Computed values

| Crystal | Space group | System | Theory | Remark | Result |
|---|---|---|---|---|---|
| LaCuPdSb2 | P4/nmm, #129 | neutral Cu on the Sb site (4-fold site), 40-site supercell | vdW-DF3-opt2 | - | density of electronic states g(E) within roughly 0.4 eV on either side of the Fermi level 0.417 states/eV per atom |
| CoO2 | - | substitutional Pd impurity at the Co site in a sheet, 1/12 substitution | BEEF-vdW | - | density of electronic states g(E) within roughly 0.4 eV on either side of the Fermi level 0.733 states/eV per atom; spin polarization ratio near the Fermi energy -66.20 %; net magnetic moment of the simulation cell (spin only) 11 μB; maximum atom-resolved spin moment 0.751 μB |
| Ca4Tl4S4BrCl3 | R3m | - | vdW-DF-C09 | doubtful: it includes the strain energy of another functional's geometry | ΔH_mix relative to CaTlSCl (R3m) and CaTlSBr (R3m) 0.899 meV/atom |
| MnFe3Si4 | R3, #146 | - | r2SCAN meta-GGA | - | density of electronic states g(E) within roughly 0.4 eV on either side of the Fermi level 0.547 states/eV per atom; spin polarization ratio near the Fermi energy -55.78 %; maximum atom-resolved spin moment 2.291 μB |